Calculated properties

* cubic gallium monoarsenide, Hᵢ-V_Ga, charge 0, spin 1, about Cs symmetry, nucleus: As with 4 Ga at 2.45 to 2.48 Å, 4.08 Å from the atom with the most spin, mean of 2 alike: PBEsol on HSE06 geometries (remark: the ground state is unsure; not a gapped ground state in this method) CQ(⁷⁵As) 9.18 MHz, local spin population from Voronoi analysis 0.039 electrons
* reaction Mo(acac)2* + O* → Mo(acac)* + CH3C(O)2CHC(CH3)O* on Mo(110), acac: acetylacetonate: r²SCAN+rVV10//rev-vdW-DF2 (remark: the same calculation in rev-vdW-DF2 missed its lab check; the saddle has no imaginary mode on a rigid slab; the saddle is only one stage's, and another may be higher; DFT didn't follow the whole path) barrier height from the separately adsorbed reactants 3.09 eV
* InGaZnO₄ (amorphous), Zn atom (bonded to 4 O; to 3 O without the defect; 3.12 Å from the defect) at interstitial H (charge -1; as a hydroxyl; nearest metals Ga at 2.4 Å, In at 2.5 Å, In at 2.7 Å, In at 2.9 Å and In at 3.1 Å): r²SCAN (remark: not checked against measurements; a learned potential made the glass; metals trap two of the electrons, and in HSE06 such forms are almost never as stable as charge +1; includes a lasting rearrangement of the glass; without the cell's charged background, about 0.2 eV higher per unit of positive charge; with the core hole its sign may differ) initial-state zinc 1s core-electron binding energy minus its mean value in the film without defects 0.31 eV, change in the atom's initial-state Zn 1s binding energy on introducing the defect -0.51 eV
* perovskite SrTiO3 with 4 Ca for Sr in 8 formula units, one quasi-random cell, (001) film clamped to the lattice of LaNiO3, space group Pm, pseudocubic axes a ≤ b: r²SCAN+rVV10 (remark: this method missed its lab check; the perovskite cell's tilts and polarity may come from its cation order; for one orientation of the dopants; the cell is polar, so this may be a frozen ferroelectric's response; r2SCAN+rVV10 missed a lab check of how strain shifts anatase's soft mode; omits the quantum motion that keeps real SrTiO3 non-polar) frequency of the soft mode polarized along a 102 cm-1, polar soft-mode frequency ωSM along b 41 cm-1, frequency of the c-polarised soft phonon 113 cm-1, fraction of the a-axis ionic permittivity due to the soft mode 0.11, fractional soft-mode contribution to ε_ion along b 0.20, soft-mode dielectric strength normalised to the sum over all polar phonons (E ∥ c) 0.21
* interstitial Si in amorphous Ta₅₀N₃₂O₁₈, relaxed from the largest voids, mean over sites: r²SCAN (remark: this method missed its lab check; a learned potential made the glass; the glass settled further at some sites; single hops understate the barrier to diffusion) minimum single-hop barrier 1.32 eV, solution energy at the saddle point of the lowest-barrier hop, relative to bulk Si 1.87 eV
* HfO₂/SiO₂ gate stack on Si₀.₇₅Ge₀.₂₅(001) biaxially strained to Si, O vacancy (charge 0; 2.2 Å into the amorphous SiO2 from the Si0.75Ge0.25/SiO2 interface at the channel's upper face; nearest its centre are Si at 1.2 Å, Si at 1.4 Å and O at 2.2 Å) in a stack: PBEsol on HSE06 geometries (remark: atoms' shifts narrowly missed their lab check; one small model of the interface; the alloy is an ordered stand-in) mean initial-state Si 2p core-electron binding energy shift (ΔCEBE) induced by the defect on 2 atoms lying 3.8 Å from its centre 0.06 eV, change in initial-state O 1s binding energy caused by the defect at one atom 3.9 Å from its centre 0.00 eV
* fluorinated w-ZnO(10-10) (11.9 F/nm²), reaction Zn* + 2 F* + 2 H2O(g) → Zn vacancy + Zn(OH)2(g) + 2 HF(g) at a top Zn atom (originally bonded to 4 F and 1 O), 1.34 nm² cell: r²SCAN+rVV10 (remark: this method missed its lab check on which materials etch; the surface is metastable, as it has a lower form) overall reaction energy per removed atom 3.38 eV
* H-passivated Ge(111), reaction BCl3(g) + H* → BCl2* + HCl(g) (exchange with a surface group; the two bonds swap partners) at a surface Ge atom, 1.25 nm² cell: ωB97M-V//r²SCAN+rVV10 with a CCSD(T) cluster correction (remark: not checked against measurements) E_ads before reaction (negative = bound) -0.12 eV, energy of the separated products relative to the separated reactants 0.42 eV, ΔE_rxn from the separated reactants to the adsorbed products, prior to desorption 0.26 eV, desorption energy of the gaseous product 0.15 eV
* the reaction NiCp(NO)* → Ni(Cp)* + NO* on Ni(111): RPBE//rev-vdW-DF2 (remark: this method puts whole depositions too far uphill) ΔE_rxn (species adsorbed separately) -0.53 eV
* amorphous Si3N4 with 4.3 NH2 and 4.3 NH per nm², reaction NH2* + aniline → NHPh* + NH3 (surface group's replacement), 1.16 nm² cell: r²SCAN+rVV10 (remark: its edge-sharing tetrahedra may be unusually reactive; one patch of a glass that a learned potential made) post-reaction bond distance R(Si-N) of the newly formed bond 1.72 angstrom
* decomposition of adsorbed cyclo[C(CH₃)CH₂CH₂CH₂CH] to adsorbed cyclo[C(CH₃)CH₂CH₂CHCH] and adsorbed H on Si-terminated PtSi(011) (cell axes b < a < c): rev-vdW-DF2 (remark: the saddle is mainly another motion than the bond's breaking) C–H distance in the transition state, breaking bond 1.12 angstrom, ν_imag of the transition state (magnitude, slab frozen) 50 cm-1, net atomic Bader charges summed over the adsorbate in the transition state -0.01 e, ZPE correction to Ea,fwd -0.06 eV
* bare α-quartz SiO2(0001), closed by siloxane bridges, etch step (*O)4Si + H2O(g) → (*O)3Si(OH) + *OH (H2O breaking the Si-O back bond), 1.44 nm² cell: r²SCAN+rVV10 (remark: not checked against measurements) adsorption energy E_ads before reaction (negative = exothermic) -0.20 eV, energy of the product state with respect to the non-interacting reactants 1.71 eV, E(product) − E(separated reactants) at the best site found 1.51 eV